{"formula": "monoclinic TiMo2Te6", "sg": "C2/m, #12", "xc": "r2SCAN+rVV10", "ρλ along the worst axis [×10⁻¹⁶ Ω m²]": 90.9}
{"formula": "tetragonal ordered Hf0.5Ti0.5Fe", "sg": "P4/mmm, #123", "xc": "DFT (r2SCAN)", "ρλ along the worst axis [×10⁻¹⁶ Ω m²]": 28.1}
{"formula": "tetragonal LaFeGe3", "sg": "I4mm, #107", "xc": "DFT (r2SCAN)", "ρλ along the worst axis [×10⁻¹⁶ Ω m²]": 24.7, "spin polarization of the current [%]": 50}
{"formula": "tetragonal Y2ScSb2", "sg": "P4/mbm, #127", "xc": "r2SCAN+rVV10", "ρλ along the worst axis [×10⁻¹⁶ Ω m²]": 45.7, "spin polarization of the current [%]": 67}
{"formula": "rhombohedral Sc3NiZn8", "sg": "R3m, #160", "xc": "DFT (r2SCAN)", "ρλ along the worst axis [×10⁻¹⁶ Ω m²]": 19.6}
{"formula": "trigonal Ca3Pd9AuB2", "sg": "P-3m1, #164", "xc": "DFT (r2SCAN)", "ρλ along the worst axis [×10⁻¹⁶ Ω m²]": 30.6}
{"formula": "monoclinic MgZnAl3", "sg": "P21/m, #11", "xc": "DFT (r2SCAN)", "ρλ along the worst axis [×10⁻¹⁶ Ω m²]": 11.7}
{"formula": "monoclinic Sr8MgAg2", "sg": "C2/m, #12", "xc": "DFT (r2SCAN)", "ρλ along the worst axis [×10⁻¹⁶ Ω m²]": 45.1}
{"formula": "rhombohedral Ba2CoIrGa6", "sg": "R-3m, #166", "xc": "DFT (r2SCAN)", "ρλ along the worst axis [×10⁻¹⁶ Ω m²]": 73.9}
{"formula": "hexagonal LaMg3Pd2", "sg": "P6/mmm, #191", "xc": "DFT (r2SCAN)", "ρλ along the worst axis [×10⁻¹⁶ Ω m²]": 21.6, "spin polarization of the current [%]": -15}
{"formula": "tetragonal TiTaNb2", "sg": "P4/mmm, #123", "xc": "DFT (r2SCAN)", "ρλ along the worst axis [×10⁻¹⁶ Ω m²]": 6.72}
{"formula": "rhombohedral Zr4C3N", "sg": "R-3m, #166", "xc": "DFT (r2SCAN)", "ρλ along the worst axis [×10⁻¹⁶ Ω m²]": 39.8}
{"formula": "tetragonal Sr2Ni3PdSn4", "sg": "P-4m2, #115", "xc": "DFT (r2SCAN)", "ρλ along the worst axis [×10⁻¹⁶ Ω m²]": 31.5}
{"formula": "hexagonal Ni7P4", "sg": "P-6m2, #187", "xc": "DFT (r2SCAN)", "ρλ along the worst axis [×10⁻¹⁶ Ω m²]": 17.3}
{"formula": "tetragonal Sc2MnGeC", "sg": "P4/mmm, #123", "xc": "DFT (r2SCAN)", "ρλ along the worst axis [×10⁻¹⁶ Ω m²]": 76.3}
{"formula": "NiCr15O24", "sg": "R3", "xc": "r2SCAN+U", "ρλ along the worst axis [×10⁻¹⁶ Ω m²]": 268, "spin polarization of the current [%]": 100}
{"formula": "rhombohedral La16Mg3Ni4Al", "sg": "R3m, #160", "xc": "DFT (r2SCAN)", "ρλ along the worst axis [×10⁻¹⁶ Ω m²]": 45.4}
{"formula": "Ba2CaIn2Bi4", "sg": "C2/m", "xc": "r2SCAN+rVV10", "ρλ along the worst axis [×10⁻¹⁶ Ω m²]": 339}
{"formula": "Mg8RhBi2", "sg": "C2/m", "xc": "DFT (r2SCAN)", "ρλ along the worst axis [×10⁻¹⁶ Ω m²]": 65.7}
{"formula": "orthorhombic VMo2Si6", "sg": "C222, #21", "xc": "DFT (r2SCAN)", "ρλ along the worst axis [×10⁻¹⁶ Ω m²]": 63.4}
{"formula": "rhombohedral MgHf2ZrIr4", "sg": "R-3m, #166", "xc": "DFT (r2SCAN)", "ρλ along the worst axis [×10⁻¹⁶ Ω m²]": 11.9, "spin polarization of the current [%]": 46}
{"formula": "tetragonal La2Rh4BiSb3", "sg": "P-4m2, #115", "xc": "DFT (r2SCAN)", "ρλ along the worst axis [×10⁻¹⁶ Ω m²]": 34.0, "spin polarization of the current [%]": 19}
{"formula": "tetragonal NiPt9Zn2", "sg": "P4/mmm, #123", "xc": "DFT (r2SCAN)", "ρλ along the worst axis [×10⁻¹⁶ Ω m²]": 13.4}
{"formula": "tetragonal Ca2Cu4Si3P", "sg": "P4mm, #99", "xc": "DFT (r2SCAN)", "ρλ along the worst axis [×10⁻¹⁶ Ω m²]": 20.2}
{"formula": "tetragonal Sc2CoPt3Si4", "sg": "P-4m2, #115", "xc": "DFT (r2SCAN)", "ρλ along the worst axis [×10⁻¹⁶ Ω m²]": 17.6}
{"formula": "tetragonal Hf4CuGa", "sg": "P4/mcc, #124", "xc": "DFT (r2SCAN)", "ρλ along the worst axis [×10⁻¹⁶ Ω m²]": 24.4}
{"formula": "La2Al3Ge", "sg": "P-6m2", "xc": "DFT (r2SCAN)", "ρλ along the worst axis [×10⁻¹⁶ Ω m²]": 26.7}
{"formula": "hexagonal BaZn2Al3", "sg": "P6/mmm, #191", "xc": "DFT (r2SCAN)", "ρλ along the worst axis [×10⁻¹⁶ Ω m²]": 12.7}
{"formula": "tetragonal Ag2Sn", "sg": "I4/mmm, #139", "xc": "DFT (r2SCAN)", "ρλ along the worst axis [×10⁻¹⁶ Ω m²]": 14.7}
{"formula": "monoclinic NbV2W3", "sg": "C2/m, #12", "xc": "DFT (r2SCAN)", "ρλ along the worst axis [×10⁻¹⁶ Ω m²]": 10.1}
{"formula": "trigonal LaYRu2Ga2", "sg": "P-3m1, #164", "xc": "DFT (r2SCAN)", "ρλ along the worst axis [×10⁻¹⁶ Ω m²]": 22.6}
{"formula": "orthorhombic PdZn2", "sg": "Cmcm, #63", "xc": "DFT (r2SCAN)", "ρλ along the worst axis [×10⁻¹⁶ Ω m²]": 14.6}